First-principles data

Crystal	Symmetry	System	Method	Nearest-neighbour Sr–N distance, charge state +1 [angstrom]	Distance of the Sr atom from the lattice site, charge +1 [angstrom]	Nearest-neighbour Sr–N distance, charge state 0 [angstrom]	Distance of the Sr atom from the lattice site, charge 0 [angstrom]	Nearest-neighbour Sr–N distance, charge state -1 [angstrom]	Distance of the Sr atom from the lattice site, charge -1 [angstrom]
h-BN	P63/mmc	Sr on B's site	r2SCAN+rVV10	2.42	1.39	2.32	1.24	2.27	1.23